Calculated properties

## 4H-SiC (P63mc), C on Si's site next to a vacancy of Si, 4H polytype, charge -1, spin 3/2, on the hexagonal site of Si and the quasi-cubic site of Si, about Cs symmetry, nucleus: C with 4 C at 1.57 to 1.69 Å, part of the defect, 1.57 Å from the atom with the most spin
PBEsol on HSE06 geometries results
isotropic ¹³C hyperfine coupling constant: -7.36 MHz
¹³C anisotropic hyperfine parameter b (A∥ = a + 2b): 0.32 MHz
spin-up minus spin-down electron count in the atom's Voronoi cell: -0.001 electrons

## C (carbon) (Fd-3m), C_i-H_i pair, charge 0, spin 1/2, about Cs symmetry, nucleus: C with 4 C at 1.50 to 1.56 Å, 2.21 Å from the atom with the most spin, mean of 2 alike
r2SCAN on HSE06 geometries results
remark: in a test radical the isotropic part was over 25% off the all-electron value
isotropic ¹³C hyperfine coupling constant: 42.6 MHz
¹³C anisotropic hyperfine parameter b (A∥ = a + 2b): 3.69 MHz

## quartz (silicon dioxide) (P3_221), C_O-H_i pair, charge 0, spin 1/2, about C1 symmetry, nucleus: C with 1 H at 1.08 Å and 2 Si at 1.80 Å, part of the defect and with the most spin
PBEsol on HSE06 geometries results
isotropic ¹³C hyperfine coupling constant: 50.8 MHz
¹³C anisotropic hyperfine parameter b (A∥ = a + 2b): 69.1 MHz
spin-up minus spin-down electron count in the atom's Voronoi cell: 0.748 electrons

## corundum (aluminium oxide), C_O-N_O pair, charge 0, spin 1/2, about C1 symmetry, nucleus: C with 1 N at 1.54 Å and 3 Al at 1.94 to 2.04 Å, part of the defect and with the most spin
DD-PBE0 on HSE06 geometries results
isotropic ¹³C hyperfine coupling constant: 52.4 MHz
¹³C anisotropic hyperfine parameter b (A∥ = a + 2b): 62.1 MHz
spin-up minus spin-down electron count in the atom's Voronoi cell: 0.635 electrons

## GaAs (gallium(III) arsenide), C_i defect, charge +1, spin 1/2, about C2v symmetry, nucleus: C with 1 Ga at 1.90 Å and 2 As at 1.92 Å, part of the defect and with the most spin
PBEsol on HSE06 geometries results
isotropic ¹³C hyperfine coupling constant: 68.5 MHz
¹³C anisotropic hyperfine parameter b (A∥ = a + 2b): 50.0 MHz
spin-up minus spin-down electron count in the atom's Voronoi cell: 0.569 electrons

## beta-Si3N4 (P63/m), C on Si's site next to C on Si's site, charge -1, spin 1/2, about C1 symmetry, nucleus: C with 3 N at 1.45 to 1.47 Å, part of the defect and with the most spin
hybrid DFT (HSE06) results
remark: this charge is never the stable one
isotropic ¹³C hyperfine coupling constant: 257 MHz
¹³C anisotropic hyperfine parameter b (A∥ = a + 2b): 73.8 MHz
spin-up minus spin-down electron count in the atom's Voronoi cell: 0.649 electrons
net s-electron spin within the atom's projector augmented-wave sphere: 0.048 electrons
p-orbital spin population in the atom's PAW sphere: 0.385 electrons

## monoclinic hafnium dioxide (P2_1/c), C_O-C_O pair, charge +1, spin 1/2, on the O site with 3 Hf at a mean 2.08 Å and the O site with 3 Hf at a mean 2.08 Å, about C1 symmetry, nucleus: C with 1 C at 1.30 Å and 3 Hf at 2.22 to 2.67 Å, part of the defect, 1.3 Å from the atom with the most spin
hybrid DFT (HSE06) results
isotropic ¹³C hyperfine coupling constant: 6.93 MHz
¹³C anisotropic hyperfine parameter b (A∥ = a + 2b): 24.3 MHz
spin-up minus spin-down electron count in the atom's Voronoi cell: 0.262 electrons
net s-electron spin within the atom's projector augmented-wave sphere: 0.005 electrons
p-orbital spin population in the atom's PAW sphere: 0.115 electrons

## AlN (aluminium nitride), C_i defect, charge +3, spin 1/2, about C3v symmetry, nucleus: C with 3 N at 1.46 to 1.47 Å and 3 Al at 2.24 to 2.25 Å, part of the defect and with the most spin
hybrid DFT (HSE06) results
remark: this charge is never the stable one; a lower, rearranged state exists
isotropic ¹³C hyperfine coupling constant: 278 MHz
¹³C anisotropic hyperfine parameter b (A∥ = a + 2b): 57.5 MHz
spin-up minus spin-down electron count in the atom's Voronoi cell: 0.515 electrons
net s-electron spin within the atom's projector augmented-wave sphere: 0.046 electrons
p-orbital spin population in the atom's PAW sphere: 0.292 electrons

## diamond cubic Si (Fd-3m), interstitial C next to interstitial N, charge 0, spin 1/2, about Cs symmetry, nucleus: C with 3 Si at 1.79 to 1.84 Å, part of the defect and with the most spin
PBEsol on HSE06 geometries results
isotropic ¹³C hyperfine coupling constant: 26.1 MHz
¹³C anisotropic hyperfine parameter b (A∥ = a + 2b): 30.4 MHz
spin-up minus spin-down electron count in the atom's Voronoi cell: 0.354 electrons